Compound & System & Functional & Remark & Result \\
\hline
CH$_3$OH* → CH$_3$* + OH* on PF$_3$-precovered Ir(111) (2.9 PF$_3$/nm²) & periodic surface cell of 1.03 square nanometres & r2SCAN+rVV10//rev-vdW-DF2 & the same calculation in rev-vdW-DF2 missed its lab check on clean surfaces' barriers & activation barrier relative to the adsorbed reactant 2.09 eV; activation barrier for the back reaction starting from separately adsorbed products 2.19 eV; E$_{TS}$ relative to the gas-phase reactant 1.16 eV; transition-state destabilisation relative to the clean surface, both energies referenced to the gas (positive = less stable) -0.25 eV \\
the reaction CH2CHCHCH* → CH2CHCCH* + H* on Rh(100) & - & optB88-vdW//rev-vdW-DF2 & the same calculation in rev-vdW-DF2 missed its lab check & activation barrier relative to the adsorbed reactant 0.38 eV \\
reaction Mo(C6H6)* → Mo(cyclo[CCHCHCHCHCH])* + H* on Mo(321) & - & rev-vdW-DF2 & this method missed its lab check; an adsorbate's ring lies on the surface, and has nearly left its metal; the barrier may be too low, as DFT didn't follow the whole path & activation barrier relative to the adsorbed reactant 0.76 eV \\
reaction Ru(EtCp)(dmpd)* → Ru(dmpd)* + (EtCp)* on Ru(10-15) precovered with 5.9 NH per nm² & 1.69 nm² cell, dmpd: 2,4-dimethylpentadienyl & optB88-vdW//rev-vdW-DF2 & the same calculation in rev-vdW-DF2 missed its lab check on clean surfaces' barriers; the layer rearranges into a higher form than its reference, and a lower one may exist; the barrier may be far too high, as the path may not begin at the reactant's lowest pose; the saddle has no imaginary mode on a rigid slab; the search may have missed a lower arrangement of the layer & activation barrier relative to the adsorbed reactant 0.46 eV \\
dissociation of adsorbed cyclo[CH$_2$CH$_2$CH$_2$CH$_2$CHCH] into cyclo[CH$_2$CH$_2$CH$_2$CHCHCH]* and H* on Al/Ru-terminated RuAl(110) & - & optB88-vdW//rev-vdW-DF2 & the same calculation in rev-vdW-DF2 missed its lab check & activation barrier relative to the adsorbed reactant 0.28 eV; E$_{TS}$ relative to the gas-phase reactant -0.98 eV \\
H$_2$* ⟶ 2 H* on NiAl(100) with Al termination & - & rev-vdW-DF2 & this method missed its lab check & activation barrier relative to the adsorbed reactant 0.20 eV; E$_{TS}$ relative to the gas-phase reactant 0.16 eV \\